Calculated properties

At the PBEsol+DMFT level, Au3Pt4Cr (I4/mmm) shows a largest lasting moment of a d shell in the paramagnet of 3.656 μB and a largest instantaneous moment of a d shell of 3.861 μB.
According to PBEsol+DMFT, ZnRu4Cr3 (R-3m) has a largest lasting moment of a d shell in the paramagnet of 1.194 μB, a largest instantaneous moment of a d shell of 2.327 μB and a mass enhancement of the quasiparticles of 1.887.
According to PBEsol+DMFT, TiSn2NbSe3S5 (Pm) has a largest lasting moment of a d shell in the paramagnet of 0.151 μB, a largest instantaneous moment of a d shell of 1.662 μB and a mass enhancement of the quasiparticles of 1.104.
At the PBEsol+DMFT level, Cu7Fe (I4/mmm) shows a largest lasting moment of a d shell in the paramagnet of 2.354 μB and a largest instantaneous moment of a d shell of 2.575 μB.